Calculated properties

We ran GFN1-xTB (tight binding) on 4H-Si and found that its lowest zone-center optical phonon frequency (negative if imaginary) is 76.18 cm-1. When C15 KBi₂ is calculated with MACE-MPA-0 (machine-learned potential), the polycrystalline shear modulus in the Voigt-Reuss-Hill approximation is 8.27 GPa, the E_Hill is 22.41 GPa, the elastic stiffness constant C11 is 35.96 GPa, the elastic stiffness constant C12 is 20.69 GPa, the elastic stiffness constant C44 is 8.72 GPa and the Voigt-Reuss-Hill Poisson ratio ν_VRH is 0.355. When TiMoSe₂S₂ [P-6m2] is calculated with GGA-PBE, the density of states N(E) averaged over approximately E_F ± 0.2 eV is 0.207 states/eV per atom. When PbGeAs₂ [R3m] is calculated with PBE+D3(BJ), the formation energy is 0.16 eV per atom. When BaCaTi2O6 [Pmm2] is calculated with GGA-PBEsol, the a-axis length is 3.887 angstrom, the b is 5.568 angstrom, the c-axis length is 5.620 angstrom, the crystal density is 5.040 g/cm3 and the avg. NN distance r_NN is 2.024 angstrom. We ran RPBE on Fe3CoPt3Ni5 [Pmm2] and found that its density of states N(E) averaged over approximately E_F ± 0.4 eV is 0.806 states/eV per atom, its degree of spin polarisation around E_F is -54.57 % and its highest spin moment of any atom is 3.100 μ_B. When Li4AgCl5 [R-3m] is calculated with r²SCAN (remark: doubtful: it includes the strain energy of another functional's geometry), the formation energy is -1.78 eV per atom. When a 2D form of BaSb₂Te₄ is calculated with vdW-DF, the calculated lowest direct bandgap is 1.112 eV. We ran GFN1-xTB (tight binding) on Ga₂Al₂SbAs₃ [Amm2] (under uniaxial strain of +0.75% in the [010] direction) and found that its cell volume per atom is 24.0 Å^3/atom. When In₄Te₂SeS [P3m1] is calculated with PBE+D3, the formation energy is -0.42 eV per atom. We ran r²SCAN on Ca₃Ir₂CrO₉ [Cmcm] and found that its magnetization M is 0.13 μB/atom. We ran r²SCAN on Sr2OI2 [Cmmm] and found that its formation energy is -2.27 eV per atom. When SnGe₂Si₂ [Cm] (under biaxial strain of +1.5% in the (001) plane) is calculated with GFN1-xTB (tight binding), the cell volume per atom is 25.0 Å^3/atom. When NbVO₅ [Cm] (under biaxial strain of -1.2% in the (001) plane) is calculated with GGA-PBEsol, the electron effective mass m* is 1.35 m_e. We ran PET-OMAD-S (machine-learned potential) on HgZnS2 [P63mc] and found that its formation energy is -0.47 eV per atom. When V₂InO₄ [I4₁/amd] is calculated with PBE+U, the magnetization M is 0.00 μB/atom. We ran GGA-PBE on Sc₂InN₃ [I4/mmm] and found that its calculated lowest direct bandgap is 0.575 eV. When Ag₂I₃ [R-3c] (external pressure of 8 GPa) is calculated with AM05, the density of states N(E) averaged over approximately E_F ± 0.2 eV is 0.710 states/eV per atom. We ran PBE+U on La3Al5MnO14 [P321] and found that its cell volume per atom is 12.6 Å^3/atom. When ScGa5N6 [Cm] is calculated with GGA-PBEsol, the electron effective mass m* is 0.21 m_e. When a 2D form of HfSSe is calculated with GGA-PBEsol, the electron affinity is 5.01 eV. When TaNbO5 [Pm] is calculated with HSE06@PBE, the calculated lowest direct bandgap is 4.269 eV. We ran LDA on Na3AsS4 [I-43m] (on the lattice of Na3PS4) and found that its polycrystalline shear modulus in the Voigt-Reuss-Hill approximation is 15.56 GPa, its E_Hill is 40.79 GPa, its elastic stiffness constant C11 is 63.52 GPa, its elastic stiffness constant C12 is 22.15 GPa and its elastic stiffness constant C44 is 12.84 GPa. We ran LDA on KNaFeF₄ [I4mm] (under uniaxial strain of +2% in the [001] direction) and found that its highest spin moment of any atom is 3.487 μ_B.